DFT results

| Crystal | Symmetry | System | Method | Remark | Result |
|---|---|---|---|---|---|
| GaCrTeO6 | P42nm, #102 | - | r2SCAN meta-GGA | - | net magnetization 0.00 μ_B/atom |
| chalcopyrite LiGaTe2 | - | - | r2SCAN meta-GGA | - | ρ_calc 4.59 g/cm3; decomposition energy ΔEd (compound minus competing phases) -30 meV/atom; atomisation energy per atom 2.98 eV/atom |
| Ta4Nb2C5 | C2/m, #12 | - | r2SCAN meta-GGA | - | G 179 GPa; modulus of elasticity in tension 440 GPa |
| TiTa5C5 | C2/m, #12 | - | r2SCAN meta-GGA | - | hyperbolic window width ΔE 0.00 eV; CIE 1976 a,b chroma 2; lightness in CIE L*a*b* colour space 75; a* (+ red, − green) -1; b* 2; minimum ħω_p over polarizations 3.52 eV |
| CuHg2AlSe4 | I-42m, #121 | (110)-oriented surface | r²SCAN+rVV10 | - | surface energy γ 0.46 J/m2 |
| ZrSnO4 | P2/c, #13 | - | r2SCAN meta-GGA | - | G 79 GPa; modulus of elasticity in tension 208 GPa |
| Ga2GeO5 | P21/c, #14 | - | r²SCAN+rVV10 | - | net magnetization 0.00 μ_B/atom |
| In4C3 | R-3m, #166 | (0001)-oriented surface | r2SCAN meta-GGA | - | surface energy γ 0.43 J/m2 |
| RbAlF4 | Pmmn, #59 | - | r²SCAN, from the elastic constants | - | longitudinal elastic wave velocity of the polycrystalline aggregate 5.03 km/s; polycrystalline shear wave velocity vs 3.02 km/s; Debye temperature θD calculated from elastic constants 410 K |
| Mn2Ge3O8 | P4332, #212 | temperature: 300 | Boltzmann equation in r²SCAN+U | - | r2SCAN+U BTE mode-averaged phonon linewidth normalized by frequency at 300 K 1.67 %; κC/(κP + κC) at T = 300 K (r2SCAN+U phonon BTE) 7.44 % |
| CoBe4 | I4/m, #87 | - | r2SCAN meta-GGA | - | ρ_calc 3.88 g/cm3; decomposition energy ΔEd (compound minus competing phases) 27 meV/atom; atomisation energy per atom 4.14 eV/atom; DOS at the Fermi level 0.23 per eV per atom |
| double perovskite Cs2AgAsCl6 | - | (331)-oriented surface | r²SCAN+rVV10 | perhaps lowered by a distortion | surface energy γ 0.31 J/m2 |